formula & space group & case & observed & theory & result \\
\hline
tetragonal CHN & I4mm, No. 107 & at 4 GPa & - & HSE06+D3 & cell length a 3.860 angstrom; unit-cell edge length c 4.142 angstrom; density 1.455 g cm⁻³; average nearest-neighbor distance ⟨d$_{NN}$⟩ 1.104 angstrom \\
hexagonal La$_{3}$Mg$_{3}$PdPt$_{2}$ & P$\bar{6}$2m, No. 189 & -0.5% biaxial strain in the (0001) plane & - & r2SCAN meta-GGA & cell length a 7.665 angstrom; unit-cell edge length c 4.164 angstrom; density 7.731 g cm⁻³; average nearest-neighbor distance ⟨d$_{NN}$⟩ 2.925 angstrom; shortest Mg–neighbor distance in the first coordination shell 2.754 angstrom; largest Mg–ligand distance in the first coordination shell 3.483 angstrom \\
tetragonal Al$_{2}$CrGe & I4/mmm, No. 139 & at 15 GPa & - & DFT (PBEsol) & cell length a 3.615 angstrom; unit-cell edge length c 7.853 angstrom; density 5.779 g cm⁻³; average nearest-neighbor distance ⟨d$_{NN}$⟩ 2.556 angstrom; shortest Al–neighbor distance in the first coordination shell 2.556 angstrom; largest Al–ligand distance in the first coordination shell 2.669 angstrom \\
GaAl3CoRuSc3 & P-6, no. 174 & - & - & r2SCAN meta-GGA & cell length a 7.330 angstrom; unit-cell edge length c 3.218 angstrom; density 4.940 g cm⁻³; average nearest-neighbor distance ⟨d$_{NN}$⟩ 2.597 angstrom \\
tetragonal Al$_{5}$Sr$_{2}$Zn$_{3}$ & P$\bar{4}$m2, No. 115 & - & - & r2SCAN meta-GGA & cell length a 4.339 angstrom; unit-cell edge length c 11.16 angstrom; density 4.002 g cm⁻³; average nearest-neighbor distance ⟨d$_{NN}$⟩ 2.748 angstrom; shortest Al–neighbor distance in the first coordination shell 2.568 angstrom; largest Al–ligand distance in the first coordination shell 2.687 angstrom \\
tetragonal Bi$_{2}$OSr$_{5}$Te & P4/mmm, No. 123 & at 1.5 GPa & - & r2SCAN meta-GGA & cell length a 4.925 angstrom; unit-cell edge length c 12.00 angstrom; density 5.702 g cm⁻³; average nearest-neighbor distance ⟨d$_{NN}$⟩ 2.964 angstrom; shortest Te–neighbor distance in the first coordination shell 3.174 angstrom; largest Te–ligand distance in the first coordination shell 3.482 angstrom \\
orthorhombic AlAu$_{2}$CuTe$_{4}$ & Aem2, No. 39 & at 1 GPa & - & r2SCAN meta-GGA & cell length a 8.605 angstrom; unit-cell edge length b 8.574 angstrom; unit-cell edge length c 12.20 angstrom; density 7.340 g cm⁻³; average nearest-neighbor distance ⟨d$_{NN}$⟩ 2.599 angstrom; shortest Cu–neighbor distance in the first coordination shell 2.538 angstrom \\
SmOF & R-3m & - & a = 3.907, c = 19.451 Å (rhombohedral); SmOF (phase not stated): density 7.17 g/cm³ & DFT (PBEsol) & cell length a 3.874 angstrom; unit-cell edge length c 19.24 angstrom; density 7.386 g cm⁻³; average nearest-neighbor distance ⟨d$_{NN}$⟩ 2.340 angstrom \\